{"compound": "InSb3", "space_group": "P4/nmm", "method": "r²SCAN+rVV10", "imaginary part of the dielectric constant due to interband transitions at 0.5 eV": 47, "imaginary part of the dielectric constant due to interband transitions at 0.75 eV": 28, "imaginary part of the dielectric constant due to interband transitions at 1 eV": 28, "imaginary part of the dielectric constant due to interband transitions at 1.25 eV": 30, "imaginary part of the dielectric constant due to interband transitions at 1.5 eV": 25, "imaginary part of the dielectric constant due to interband transitions at 2 eV": 27}
{"compound": "hexagonal AgNaBrCl", "space_group": "P-6m2, #187", "method": "r²SCAN+rVV10", "conduction-band effective mass [m_e]": 0.31}
{"compound": "orthorhombic Cu3PtLa2", "space_group": "Pmm2, #25", "method": "DFT-r2SCAN", "stiffness coefficient c44 [GPa]": 7.4, "stiffness coefficient c55 [GPa]": 15.7, "stiffness coefficient c66 [GPa]": 20.1}
{"compound": "K2Tl3PuO6", "space_group": "C2/m", "method": "DFT-r2SCAN", "net magnetic moment μ [μ_B/atom]": 0.00}